Calculated properties

* InGaZnO₄ in a low-density amorphous state at 5.24 g/cm³, O atom (bonded to 2 In and 1 Ga; 2.99 Å from the defect) at an O vacancy holding one H (charge +1; as H on metal; the missing O was bonded to 1 Ga and 2 Zn; nearest metals Ga at 1.6 Å, Zn at 2.0 Å, Zn at 2.1 Å, Zn at 3.4 Å and Ga at 3.6 Å): DFT-r2SCAN (remark: such values missed their lab check; a learned potential made the glass) nuclear quadrupole coupling constant C_Q of ¹⁷O 4.90 MHz, η (EFG) 0.47